We ran DFT-r2SCAN on Ag1 S1 Sb1 Se1 (P4/mmm) and found that its selenium 4p band centre (filled states only, Fermi level at zero) is -3.14 eV, its S 3p PDOS per atom integrated over occupied states is 4.6 and its sulfur 3p band centre (filled states only, Fermi level at zero) is -3.89 eV. We ran DFT-r2SCAN on Ta3C2P (P63/mmc) and found that its Ta–C nearest-neighbor distance is 2.23 angstrom and its Ta–P nearest-neighbor distance is 2.53 angstrom.